Computed values

tetragonal NbRh$_2$Al (P4/mmm, no. 123) by r²SCAN+rVV10 → ΔH$_f$ -0.83 eV/atom
triclinic SnPbCl$_2$I$_2$ (P-1, no. 2) by rVV10 → ΔH$_f$ -1.10 eV/atom
cubic BAsO$_4$ (F-43m, no. 216) by MACE-MPA-0 (machine-learned potential) → ΔH$_f$ -1.64 eV/atom
MoNi3 (Pmmn) by DFT (PBEsol) → ΔH$_f$ -0.12 eV/atom